Computed values

* monoclinic zirconium(IV) oxide, Sc incorporated on the Zr sublattice adjacent to a vacant O site, charge +2, spin 1/2, on the O site with 3 Zr at a mean 2.09 Å, about C1 symmetry, nucleus: O with 1 Sc at 2.17 Å and 2 Zr at 2.22 to 2.36 Å, with the most spin: HSE ¹⁷O principal hyperfine coupling constant (smallest in magnitude) 72.8 MHz, principal component of A(¹⁷O) with the second-largest magnitude 74.5 MHz, oxygen-17 hyperfine interaction tensor eigenvalue farthest from zero -280 MHz, core contribution to the ¹⁷O Fermi contact term 102 MHz
* HfSiO4 (space group I41/amd), Bi on Hf's site, charge 0, spin 1/2, about D2d symmetry, nucleus: O with 1 Si at 1.63 Å, 1 Hf at 2.12 Å and 1 Bi at 2.35 Å, 2.35 Å from the atom with the most spin, mean of 4 alike: HSE ¹⁷O principal hyperfine coupling constant (smallest in magnitude) -3.27 MHz, principal component of A(¹⁷O) with the second-largest magnitude -3.30 MHz, oxygen-17 hyperfine interaction tensor eigenvalue farthest from zero -35.2 MHz, core contribution to the ¹⁷O Fermi contact term 8.59 MHz
* monoclinic hafnium(IV) oxide, C incorporated on the O sublattice adjacent to Li in an interstitial position, charge 0, spin 1/2, on the O site with 4 Hf at a mean 2.20 Å, about C1 symmetry, nucleus: O with 4 Hf at 2.16 to 2.28 Å, 2.64 Å from the atom with the most spin: HSE ¹⁷O principal hyperfine coupling constant (smallest in magnitude) -6.25 MHz, principal component of A(¹⁷O) with the second-largest magnitude -6.66 MHz, oxygen-17 hyperfine interaction tensor eigenvalue farthest from zero -22.5 MHz, core contribution to the ¹⁷O Fermi contact term 4.02 MHz
* monoclinic gallium sesquioxide, N incorporated on the O sublattice adjacent to Sn incorporated on the Ga sublattice, charge +1, spin 1/2, on the Ga site with 6 O at a mean 2.00 Å and the O site with 3 Ga at a mean 1.87 Å, about Cs symmetry, nucleus: O with 3 Ga at 1.84 to 1.97 Å, 2.91 Å from the atom with the most spin: HSE ¹⁷O principal hyperfine coupling constant (smallest in magnitude) -1.22 MHz, principal component of A(¹⁷O) with the second-largest magnitude -1.25 MHz, oxygen-17 hyperfine interaction tensor eigenvalue farthest from zero -17.2 MHz, core contribution to the ¹⁷O Fermi contact term 4.29 MHz
* ordered Hf₀.₅Zr₀.₅O₂ (space group #7), Si incorporated on the Hf sublattice adjacent to W incorporated on the Hf sublattice, polar orthorhombic phase, Hf and Zr in alternate (001) planes, charge +1, spin 1/2, about C1 symmetry, nucleus: O with 1 W at 2.04 Å, 2 Zr at 2.17 to 2.26 Å and 1 Hf at 2.30 Å, 2.04 Å from the atom with the most spin: HSE ¹⁷O principal hyperfine coupling constant (smallest in magnitude) 5.30 MHz, principal component of A(¹⁷O) with the second-largest magnitude 6.38 MHz, oxygen-17 hyperfine interaction tensor eigenvalue farthest from zero -10.6 MHz, core contribution to the ¹⁷O Fermi contact term 2.55 MHz
* bixbyite In2O3 (space group Ia-3), Al on In's site next to Ga on In's site, charge +1, spin 1/2, on the In site with 6 O at a mean 2.18 Å and the In site with 6 O at a mean 2.19 Å, about C1 symmetry, nucleus: O with 1 Al at 1.96 Å and 2 In at 2.22 to 2.35 Å, with the most spin: HSE ¹⁷O principal hyperfine coupling constant (smallest in magnitude) 72.1 MHz, principal component of A(¹⁷O) with the second-largest magnitude 73.3 MHz, oxygen-17 hyperfine interaction tensor eigenvalue farthest from zero -292 MHz, core contribution to the ¹⁷O Fermi contact term 105 MHz
* α-Al2O3 (space group R-3c), Ca on Al's site next to interstitial Cu, charge +2, spin 1, about C1 symmetry, nucleus: O with 1 Cu at 1.92 Å and 4 Al at 1.95 to 2.11 Å, 1.92 Å from the atom with the most spin: HSE ¹⁷O principal hyperfine coupling constant (smallest in magnitude) -3.66 MHz, principal component of A(¹⁷O) with the second-largest magnitude -3.78 MHz, oxygen-17 hyperfine interaction tensor eigenvalue farthest from zero -49.5 MHz, core contribution to the ¹⁷O Fermi contact term 12.0 MHz
* rutile SnO2 (space group P42/mnm), Cr on Sn's site, charge +1, spin 1/2, about D2h symmetry, nucleus: O with 3 Sn at 2.04 to 2.09 Å, 3.79 Å from the atom with the most spin, mean of 4 alike: HSE (remark: the ground state is unsure) ¹⁷O principal hyperfine coupling constant (smallest in magnitude) -2.42 MHz, principal component of A(¹⁷O) with the second-largest magnitude -2.56 MHz, oxygen-17 hyperfine interaction tensor eigenvalue farthest from zero -4.84 MHz, core contribution to the ¹⁷O Fermi contact term 0.13 MHz
* alpha-quartz SiO2 (space group P3221), Al on Si's site next to Sn on Si's site, charge 0, spin 1/2, about C1 symmetry, nucleus: O with 1 Si at 1.59 Å and 1 Al at 1.69 Å, 2.67 Å from the atom with the most spin: HSE (remark: HSE06, which gave the structure, may spread the hole too far) ¹⁷O principal hyperfine coupling constant (smallest in magnitude) 5.73 MHz, principal component of A(¹⁷O) with the second-largest magnitude 6.09 MHz, oxygen-17 hyperfine interaction tensor eigenvalue farthest from zero -17.4 MHz, core contribution to the ¹⁷O Fermi contact term 6.37 MHz
* MgO (magnesium monoxide), Cr incorporated on the Mg sublattice, charge +1, spin 3/2, about Oh symmetry, nucleus: O with 1 Cr at 2.02 Å and 5 Mg at 2.12 to 2.21 Å, 2.02 Å from the atom with the most spin, mean of 6 alike: HSE ¹⁷O principal hyperfine coupling constant (smallest in magnitude) -0.45 MHz, principal component of A(¹⁷O) with the second-largest magnitude -0.45 MHz, oxygen-17 hyperfine interaction tensor eigenvalue farthest from zero 4.35 MHz, core contribution to the ¹⁷O Fermi contact term 0.38 MHz